| compound | symmetry | case | functional | result | experiment |
|---|---|---|---|---|---|
| molybdic oxide | P63/m | - | r2SCAN+U | mass per unit volume 3.89 g/cm^3; energy above the convex hull of competing phases 48 meV per atom | MoO3 (rhombic, Pnma): density = 4.7 g/cm³ |
| NbNiH3 | Cmcm | - | r²SCAN | mass per unit volume 7.18 g/cm^3; energy above the convex hull of competing phases -4 meV per atom; cohesive energy (E_coh) 3.79 eV atom⁻¹; DOS at the Fermi level 0.27 per eV per atom | - |
| SrPd4Cu5Zn4 | I4/mcm | - | r²SCAN | mass per unit volume 8.52 g/cm^3; energy above the convex hull of competing phases 46 meV per atom; cohesive energy (E_coh) 3.46 eV atom⁻¹; DOS at the Fermi level 0.29 per eV per atom | - |
| TlBi3 | Im-3m | - | r2SCAN+rVV10 | mass per unit volume 10.52 g/cm^3; energy above the convex hull of competing phases 123 meV per atom; cohesive energy (E_coh) 2.39 eV atom⁻¹; DOS at the Fermi level 0.74 per eV per atom | - |
| CoWTe4 | P63/mmc | - | r2SCAN+rVV10 | mass per unit volume 8.53 g/cm^3; energy above the convex hull of competing phases 57 meV per atom; cohesive energy (E_coh) 4.00 eV atom⁻¹; DOS at the Fermi level 0.26 per eV per atom | - |
| RbCuO | I4/mmm | - | r2SCAN+U | mass per unit volume 4.20 g/cm^3 | - |
| ZrN | P63/mmc | - | r²SCAN | mass per unit volume 7.23 g/cm^3; energy above the convex hull of competing phases -77 meV per atom; cohesive energy (E_coh) 7.18 eV atom⁻¹; DOS at the Fermi level 0.10 per eV per atom | ZrN (cubic, Fm-3m): cohesive energy = 7.51 eV per atom (atomization energy from thermochemical data at 298 K); ZrN (rocksalt, Fm-3m): density = 7.3 g/cm³ (X-ray density) |
| Pb3MgS4 | P4/mmm | - | r²SCAN | mass per unit volume 6.46 g/cm^3; energy above the convex hull of competing phases 81 meV per atom; cohesive energy (E_coh) 3.59 eV atom⁻¹ | - |
| GeNb9O9Br20F | Cm | - | r²SCAN | mass per unit volume 4.53 g/cm^3; energy above the convex hull of competing phases 31 meV per atom; cohesive energy (E_coh) 4.58 eV atom⁻¹ | - |
| Sc5Os2In4 | Pbam | - | r2SCAN+rVV10 | mass per unit volume 7.91 g/cm^3; energy above the convex hull of competing phases 69 meV per atom; cohesive energy (E_coh) 4.93 eV atom⁻¹; DOS at the Fermi level 0.57 per eV per atom | - |
| HfNbN2 | P63/mmc | - | r²SCAN | mass per unit volume 11.15 g/cm^3; energy above the convex hull of competing phases 126 meV per atom; cohesive energy (E_coh) 7.10 eV atom⁻¹; DOS at the Fermi level 0.48 per eV per atom | - |
| Mo2AlSi3 | P3112 | - | r²SCAN | mass per unit volume 6.12 g/cm^3; energy above the convex hull of competing phases 0 meV per atom; cohesive energy (E_coh) 5.26 eV atom⁻¹; DOS at the Fermi level 0.30 per eV per atom | - |
| InMo3S3 | P63/m | - | r²SCAN | mass per unit volume 5.69 g/cm^3; energy above the convex hull of competing phases 27 meV per atom; cohesive energy (E_coh) 4.63 eV atom⁻¹ | - |
| MgZr2H6 | P-3m1 | - | PBEsol | mass per unit volume 4.43 g/cm^3; energy above the convex hull of competing phases 27 meV per atom; DOS at the Fermi level 0.15 per eV per atom | - |
| Mg3VS4 | P-6m2 | - | r2SCAN+rVV10 | mass per unit volume 3.07 g/cm^3; energy above the convex hull of competing phases 22 meV per atom; cohesive energy (E_coh) 4.42 eV atom⁻¹ | - |
| Ba4SbPO | I4mm | - | r2SCAN+rVV10 | mass per unit volume 5.01 g/cm^3; cohesive energy (E_coh) 4.35 eV atom⁻¹ | - |
| TiGe2O6 | P42/mnm | - | r²SCAN | mass per unit volume 5.50 g/cm^3; energy above the convex hull of competing phases 34 meV per atom; cohesive energy (E_coh) 5.56 eV atom⁻¹ | - |
| CaCuP | P63/mmc | - | r²SCAN | mass per unit volume 4.07 g/cm^3; energy above the convex hull of competing phases -133 meV per atom; cohesive energy (E_coh) 4.13 eV atom⁻¹ | - |
| inverse Heusler Fe2NiSi | - | - | r²SCAN | mass per unit volume 7.41 g/cm^3; energy above the convex hull of competing phases 13 meV per atom; cohesive energy (E_coh) 4.97 eV atom⁻¹; DOS at the Fermi level 0.43 per eV per atom | - |
| Hf4RhN2 | I4/mmm | - | PBEsol | mass per unit volume 13.86 g/cm^3; energy above the convex hull of competing phases 72 meV per atom; DOS at the Fermi level 0.55 per eV per atom | - |
| Sc5Si2S3 | C2/m | - | r²SCAN | mass per unit volume 3.31 g/cm^3; energy above the convex hull of competing phases 23 meV per atom; cohesive energy (E_coh) 5.44 eV atom⁻¹; DOS at the Fermi level 0.22 per eV per atom | - |
| AlTeBr | Pnnm | - | r2SCAN+rVV10 | mass per unit volume 4.09 g/cm^3; energy above the convex hull of competing phases -24 meV per atom; cohesive energy (E_coh) 3.45 eV atom⁻¹ | - |
| Tl2CaO2 | P-3m1 | - | r²SCAN | mass per unit volume 8.16 g/cm^3; cohesive energy (E_coh) 4.09 eV atom⁻¹ | - |
| WRu3 | P-6m2 | - | r²SCAN | mass per unit volume 14.31 g/cm^3; energy above the convex hull of competing phases 131 meV per atom; cohesive energy (E_coh) 6.63 eV atom⁻¹; DOS at the Fermi level 0.98 per eV per atom | - |
| Fe7TaO12 | Cc | - | r²SCAN | mass per unit volume 6.10 g/cm^3; energy above the convex hull of competing phases 42 meV per atom; cohesive energy (E_coh) 5.59 eV atom⁻¹ | - |
| SmMnGa | Pnma | - | r²SCAN | mass per unit volume 7.14 g/cm^3; energy above the convex hull of competing phases -3 meV per atom; DOS at the Fermi level 0.22 per eV per atom | - |
| Ge5Se2 | Cmmm | - | r2SCAN+rVV10 | mass per unit volume 4.79 g/cm^3; energy above the convex hull of competing phases 129 meV per atom; cohesive energy (E_coh) 3.68 eV atom⁻¹; DOS at the Fermi level 0.07 per eV per atom | - |
| CuNbO3 | R3c | - | r²SCAN | mass per unit volume 6.12 g/cm^3; energy above the convex hull of competing phases 79 meV per atom; cohesive energy (E_coh) 5.87 eV atom⁻¹ | - |
| La2TeI2 | R-3m | - | r2SCAN+rVV10 | mass per unit volume 5.67 g/cm^3; energy above the convex hull of competing phases -5 meV per atom; cohesive energy (E_coh) 4.51 eV atom⁻¹; DOS at the Fermi level 0.50 per eV per atom | - |
| Ba2CaZn2As2F4 | I4/mmm | - | r²SCAN | mass per unit volume 5.27 g/cm^3; energy above the convex hull of competing phases 27 meV per atom; cohesive energy (E_coh) 4.34 eV atom⁻¹ | - |
| RbGaTe2 | C2/c | - | r2SCAN+rVV10 | mass per unit volume 4.55 g/cm^3; energy above the convex hull of competing phases 38 meV per atom; cohesive energy (E_coh) 3.03 eV atom⁻¹ | - |
| Hf2V3Si | P63/mmc | spin-paired calculation | r²SCAN | mass per unit volume 9.31 g/cm^3; cohesive energy (E_coh) 5.56 eV atom⁻¹; DOS at the Fermi level 1.191 per eV per atom | - |